cubic Ir-Al compound IrAl (Pm-3m, No. 221), Al-on-Ir antisite / r²SCAN / point-defect relaxation volume from a 216-site supercell calculation: 2.7 Å3 / separation between the defect atom and its nearest Al neighbour: 2.64 Å / Q$_{Bader}$(Al), defect atom: 1.58 e
rutile GeO$_2$, Si replacing Ge next to a Ge vacancy, lowest-energy structure on the migration pathway / r²SCAN (remark: a rival form or path lies close; an unsure charge correction; not checked against measurements) / relaxation volume in charge state -4 with the Fermi level at the valence band maximum: 6.1 Å3 / relaxation volume in charge state -4 with the Fermi level at the conduction band minimum: -26.9 Å3
diamond (C), substitutional N atom next to the C self-interstitial, most favourable atomic arrangement for each defect charge / DD-r2SCAN / Ω$_{rel}$ at q = 0: 9.8 Å3 / minimum dE_f/dε over defect orientations for biaxial tensile strain in the (001) plane, charge state 0: -710 meV/% / maximum dE_f/dε over defect orientations for biaxial tensile strain in the (001) plane, charge state 0: -120 meV/% / minimum ∂E$_{form}$/∂ε over orientations, uniaxial tension along [110] with lateral relaxation, charge state 0: -352 meV/% / strain sensitivity of the defect formation energy under [110] uniaxial tensile stress, signed maximum over orientations (q = 0): -49 meV/%
monoclinic HfO$_2$ (P2$_1$/c, No. 14), Ti interstitial defect, most favourable atomic arrangement for each defect charge / HSE06 (remark: the spin is unsure; not checked against measurements) / relaxation volume in charge state +2 with the Fermi level at the valence band maximum: 6.9 Å3 / relaxation volume in charge state +2 with the Fermi level at the conduction band minimum: 7.0 Å3 / slope of defect formation energy vs. (001) biaxial tensile strain, charge state +2, Fermi level at VBM: -114 meV/% / ∂E$_{form}$/∂ε for [100] uniaxial loading with free lateral relaxation, tensile strain positive, charge +2, Fermi energy at the VBM: 52 meV/%
cubic nickel silicide Ni$_3$Si (Pm-3m, No. 221), H interstitial defect, lowest-energy site, H coordinated by 6 Ni / r²SCAN (remark: rough, from a coarse k-mesh) / defect relaxation volume: 2.3 Å3
α-quartz SiO$_2$, N replacing O, most favourable atomic arrangement for each defect charge / HSE06 (remark: energies and stresses disagree on it; not checked against measurements) / relaxation volume in charge state -1 with the Fermi level at the valence band maximum: 3.9 Å3 / relaxation volume in charge state -1 with the Fermi level at the conduction band minimum: -12.9 Å3
ferrite (Fe), substitutional Ti atom / PBEsol (remark: the same calculation in RPBE missed its lab check) / defect relaxation volume: 3.7 Å3 / formation energy sensitivity to equibiaxial tensile strain in the (110) plane, ∂E$_{form}$/∂ε: -65 meV/% / strain derivative of the defect formation energy under uniaxial tension along [100]: -16 meV/%
Al3Sc (Pm-3m), Al vacancy at the antiphase boundary on (111), with a shift of 1/2[1-10] / r2SCAN (VASP) / relaxation volume far from the fault: -1.1 Å3